Computed values

titanium osmium germanide (Ti4Os5Ge) (space group P2_1/m), (100) surface plane | r²SCAN | surface energy: 3.12 J m⁻²
cesium gallium thorium telluride (CsGa3Th3Te3) (space group P-31m) | r²SCAN | volume per atom: 34.0 A^3/atom